Simulation summary

compound; symmetry; functional; result
pyrite-type RuTe₂; -; DFT (r2SCAN); "elastic constant C11 264 GPa; elastic constant C12 47.6 GPa; elastic constant C44 72.6 GPa"
Se₄SnZn₂; I-42m, No. 121; r2SCAN+rVV10; "elastic constant C11 56.6 GPa; elastic constant C12 28.4 GPa; elastic constant C13 32.9 GPa; elastic constant C33 62.8 GPa; elastic constant C44 33.4 GPa; elastic constant C66 31.5 GPa"
InPd₇Si₂; I4/mmm, No. 139; DFT (r2SCAN); "elastic constant C11 232 GPa; elastic constant C12 163 GPa; elastic constant C13 121 GPa; elastic constant C33 251 GPa; elastic constant C44 44.9 GPa; elastic constant C66 99.2 GPa"
AgIn₂Na₃; Fd-3m, No. 227; DFT (r2SCAN); "elastic constant C11 41.4 GPa; elastic constant C12 16.2 GPa; elastic constant C44 13.4 GPa"